DFT results

DFT (r2SCAN) gives AuLaO3 in Pbcm, orthorhombic a b-axis hole effective mass of 1.1 m_0, a hole effective mass along c of 1.5 m_0 and a m*_h,a of 19 m_0.
r2SCAN+rVV10 predicts that NpTl2Cs3Cl9 in P-3m1, trigonal has a hole effective mass in the ab plane of 0.77 m_0 and a hole effective mass along c of 1.6 m_0.
r2SCAN+rVV10 predicts that RbFrAs3 in Fmmm, orthorhombic has a b-axis hole effective mass of 0.37 m_0, a hole effective mass along c of 0.92 m_0 and a m*_h,a of 0.96 m_0.
r2SCAN+U predicts that LiAgCo2F8 in Cmmm has a m*_h,a of 0.19 m_0 and a hole effective mass along c of 2.7 m_0.
DFT (r2SCAN) predicts that NdPm2SmN4 in P2/m has a b-axis hole effective mass of 0.47 m_0, an effective hole mass m_h parallel to [101] of 0.47 m_0 and an effective hole mass m_h parallel to [10−1] of 0.50 m_0.
DFT (r2SCAN) gives ordered Ba0.25Sr0.75Cu2B2O6 in P222, orthorhombic a b-axis hole effective mass of 3.0 m_0, a hole effective mass along c of 4.3 m_0 and a m*_h,a of 47 m_0.
DFT (r2SCAN) gives PtLi4GeO6 in C2, monoclinic a b-axis hole effective mass of 2.9 m_0, a m_h* at 4° from [10−1] of 3.1 m_0 and a m_h* at 4° from [101] of 3.4 m_0.
DFT (r2SCAN) predicts that Pb2CoPuO8 in P2/m has a hole effective mass along c of 3.4 m_0 and a b-axis hole effective mass of 3.4 m_0.
DFT (r2SCAN) gives PtMgY2O6 in P21/c, monoclinic a b-axis hole effective mass of 1.9 m_0, a hole effective mass m_h* at 9° from [100] of 2.1 m_0 and a hole eff. mass (9° from ab-plane normal) of 2.6 m_0.
r2SCAN+rVV10 gives VTeI in P21/m, monoclinic an effective hole mass along a direction tilted 15° from the c axis of 0.96 m_0, a b-axis hole effective mass of 1.1 m_0 and a m_h* (15° from a*) of 5.4 m_0.
DFT (r2SCAN) predicts that SrB2S3O13 in Pnma, orthorhombic has a hole effective mass along c of 3.7 m_0 and a b-axis hole effective mass of 11 m_0.
DFT (r2SCAN) predicts that Bi4Pd4Hf3 in I-42m, tetragonal has a hole effective mass in the ab plane of 0.43 m_0 and a hole effective mass along c of 1.3 m_0.